DFT results

gallium aluminum phosphide Ga<sub>4</sub>Al<sub>3</sub>P<sub>7</sub> (Imm2), neutral P-on-Al antisite defect (PAl) (site 1 of 2), 28-atom simulation cell, with respect to the elemental phases
functional: r2SCAN+D3(BJ)-ATM
E<sub>form</sub>: 3.58 eV

LaRuIn<sub>5</sub> intermetallic (P4/mmm), neutral La-on-In antisite defect (LaIn) (11-fold site), 28-atom simulation cell, with respect to the elemental phases
functional: DFT (r2SCAN)
E<sub>form</sub>: -0.01 eV

BeHgS2 (R3m), neutral Hg vacancy, 28-atom cell, from the pure elements
functional: DFT (PBEsol)
E<sub>form</sub>: 1.33 eV

TaHf<sub>2</sub>SSe<sub>5</sub>, neutral S-on-Se antisite defect (SSe) (site 2 of 5) in a sheet, 27-atom simulation cell, with respect to the elemental phases
functional: hybrid DFT (HSE06)
remark: doubtful: it includes the strain energy of another functional's geometry
E<sub>form</sub>: -0.30 eV

LiAcSbH (P3m1), neutral O interstitial, 32-atom cell, from the pure elements
functional: SOGGA11
remark: doubtful: it includes the strain energy of another functional's geometry
E<sub>form</sub>: -2.40 eV

RuRh<sub>2</sub>Co intermetallic (P4/mmm), neutral Rh-on-Ru antisite defect (RhRu), 32-atom simulation cell, with respect to the elemental phases
functional: SevenNet-0 (machine-learned potential)
E<sub>form</sub>: -0.08 eV

Ni4Zn (R-3m), neutral Zn-on-Ni antisite (next to 9 Ni and 3 Zn), 35-atom cell, Ni-rich
functional: DFT (PBEsol)
E<sub>form</sub>: -0.06 eV

SrAl2S4 (Cccm), neutral Sr vacancy, 28-atom cell, from the pure elements
functional: SevenNet-0 (machine-learned potential)
E<sub>form</sub>: 6.63 eV